{"formula": "Si vacancy with added H near the interface of HfO2/SiO2 on Si0.75Ge0.25(001) strained to Si", "case": "distance into Si₀.₇₅Ge₀.₂₅ from interface 1: 3.1 Å (upper (001) face of Si₀.₇₅Ge₀.₂₅, SiO₂ overlayer)", "xc": "r2SCAN meta-GGA", "remark": "one site in one model; this method missed its lab check", "bond length Si-H (q = -1) [Å]": 1.494, "Si-H stretch harmonic vibrational frequency in the -1 charge state [cm⁻¹]": 2082, "Si-H stretching-mode wavenumber including anharmonicity, charge state -1 [cm⁻¹]": 1967, "harmonic ν̃(Si–D) for defect charge -1 [cm⁻¹]": 1498, "ν_anh(Si-D), charge -1 [cm⁻¹]": 1439}